First-principles data

Task: estimate the r2SCAN-L result for MnGeCl4 (C2/m) (remark: doubtful: it includes the strain energy of another functional's geometry).
Answer: enthalpy of formation -1.1 eV/atom

Q: What does PBEsol give for CsCoC4O4 (I-4)?
A: The mean atomic volume is 19 Å³ per atom.

Task: estimate the r2SCAN+D3(BJ) result for XeC2O4F2 (C2/m) (-4.5% (100) biaxial strain, out-of-plane dimension fixed).
Answer: conduction-band effective mass 1.95 m0

Task: estimate the TPSS result for O3-NaScO2.
Answer: strong-absorption onset (α = 10 μm⁻¹) 4.857 eV, reflectance at 589 nm 11.64 %, refractive index at 589 nm 2.036, k at 589 nm 0.000, refractive index at 193 nm 2.321 and k at 193 nm 0.821

Q: What does GAM give for Y4CoRhPd (P2/m)?
A: The mean atomic volume is 23 Å³ per atom.

Q: What does r2SCAN give for Pb4S2SeTe (R3m) (R3m ordered phase, 10% dissimilar pairs)?
A: The mean atomic volume is 29 Å³ per atom.

Q: What does PBEsol give for Fe3Co2Al3 (R3m) (at 6 GPa)?
A: The net spin moment is 0.4 μB/atom.

Q: What does BLYP give for Mn6Ga2C (Fm-3m)?
A: The calculated band-gap energy is 0.0 eV.